First-principles data

At the r²SCAN+rVV10 level, a 4-atom Au cluster on single-layer hexagonal BN (no chemical reaction with the support) (remark: this method missed its lab check; the flat form may be barely stable, or a saddle) shows an energy of the heaped or upright form less the flat-lying form of -0.60 eV.
According to PBE0-D3(BJ)/SMD//B3LYP-D4, the aqueous cleavage of the Si-O bond of Si(OH)3-OAs(OH)2 (a cluster model of arsenic-doped oxide) by HF with H3O⁺ (3 additional explicit water molecules, 1 M preassociated etchant, associative pathway) (remark: this method missed its lab check) has a G(reactant complex) − G(separated reactants) at 25 °C of 7.6 kJ mol⁻¹, a free energy of TS1 (Si–F formation with H transfer) relative to the isolated reactants at 25 °C of 52.6 kJ mol⁻¹, a ΔG(INT1, adduct) at 25 °C relative to separated reactants of 19.9 kJ mol⁻¹, a TS2 free energy vs. free reactants (2 H transfers, 25 °C) of 40.5 kJ mol⁻¹, a G(INT2, adduct) − G(separated reactants) at 25 °C of 36.1 kJ mol⁻¹ and a ΔG(separated reactants → adduct IM3) at 25 °C of 25.5 kJ mol⁻¹.
At the r2SCAN meta-GGA level, an O atom (bonded to 2 In and 1 Zn; 2.91 Å from the defect) at interstitial H (charge +1; as a hydroxyl; nearest metals Zn at 2.4 Å, Zn at 2.4 Å, In at 2.7 Å, In at 2.7 Å and In at 2.7 Å) in low-density a-InGaZnO4 model with ρ = 5.24 g·cm⁻³ (remark: such values missed their lab check; a learned potential made the glass) shows a ¹⁷O quadrupolar coupling constant C_Q of 4.20 MHz and an asymmetry parameter η of the electric field gradient tensor of 0.39.
At the HSE06 on r²SCAN+rVV10 geometries level, a free-standing (001) film of 6 cation layers cut from polar orthorhombic (Pca21) ZrO2 (polar axis c, with 2 H2O taken up on each face per 27 Å² cell, faces named by its polarization as cut) (remark: the same calculation in r2SCAN+rVV10 missed its lab check; the film left that phase as it relaxed, and what it became depends on the search; rough, as the bare film leaves this phase) shows a [E(slab + n H2O) − E(bare slab) − n E(H2O)]/n of -1.349 eV.
At the PBE0-D3(BJ)/SMD//B3LYP-D4 level, the aqueous cleavage of the Si-O bond of Si(CH3)(OH)2-OSiH3 (a cluster model of a low-k organosilicate) by water (helped by NH4⁺) (3 additional explicit H₂O, etchant at 1 mol L⁻¹, alternative pathway (associative) rather than the lowest found) (remark: this method missed its lab check) shows a Gibbs free energy barrier at 25 °C (largest rise from the reactants or any preceding minimum) of 114.2 kJ mol⁻¹.
At the r²SCAN+rVV10 level, one Ca atom on free-standing graphene with a six-atom hole (one ring) (where it lands) (remark: this method missed its lab check) shows an out-of-plane distance from the center plane of the sheet of 0.00 angstrom.
According to LAK on r²SCAN geometries, an O atom (bonded to 1 In and 2 Ga; 3.04 Å from the defect) at an O vacancy (charge +2; the missing O was bonded to 3 In and 1 Ga; nearest metals Ga at 2.1 Å, In at 2.4 Å, In at 2.6 Å, Ga at 3.2 Å and In at 3.3 Å) in amorphous In-Ga oxide (In:Ga = 2:1) (remark: such values missed their lab check; a learned potential made the glass) has a ¹⁷O quadrupolar coupling constant C_Q of 3.56 MHz.
At the HSE06 hybrid DFT level, P on Ga's site in CuAu-ordered GaAlAs2 in P-4m2 (an ordered alloy) shows a highest stable charge state of 2 e and a lower limit of the stable charge states of -1 e.
At the RPBE + transition-state theory with r²SCAN vibrations level, the Al vacancy on Al/Au-terminated fluorite AuAl2(110) (ideal cut) (remark: the same calculation in r2SCAN missed its lab check on pure metals' adatoms; this ideal face wouldn't be stable in equilibrium) shows a log10 of the in-plane defect diffusivity perpendicular to [-110] in cm²/s at 300 °C of -4.9, a decimal logarithm of the thickness-weighted surface mass diffusivity δD in cm³/s at 100 °C, across [-110], in the stoichiometric crystal of -20.3, a decimal logarithm of the thickness-weighted surface mass diffusivity δD in cm³/s at 300 °C, across [-110], in the stoichiometric crystal of -16.8 and a decimal logarithm of the thickness-weighted surface mass diffusivity δD in cm³/s at 400 °C, across [-110], in the stoichiometric crystal of -15.9.
At the ωB97M-V//r²SCAN+rVV10 level, the reaction PCl3 → PCl2* + Cl* (opening one of the surface's Si-Ge bonds) on H-terminated Si0.5Ge0.5(100)-(2×1) (one H per dimer atom) (1.22 nm² periodic slab model) (remark: r2SCAN+rVV10 missed its lab check on barriers; a lower path may exist; one random arrangement of the alloy) shows an energy barrier with respect to the adsorbed state of 1.63 eV and a TS energy relative to separated reactants of 1.23 eV.
At the r²SCAN+rVV10 level, calcium- and titanium-codoped wurtzite AlN, with 8.33% and 8.33% of cation sites occupied, respectively ((0001) layer biaxially strained by +2%, one quasi-random Al40Ca4Ti4N48 structure, one polar domain) (remark: not checked against measurements) shows a stiffness matrix element C11 of 312 GPa, a stiffness matrix element C12 of 119 GPa, a stiffness matrix element C13 of 114 GPa, a stiffness matrix element C33 of 248 GPa and a stiffness matrix element C44 of 112 GPa.
According to ωB97M-V//ωB97X-D3(BJ), gaseous CoHF⁻ (anion of: fluorohydridocobalt) has a ground state multiplicity M of 3.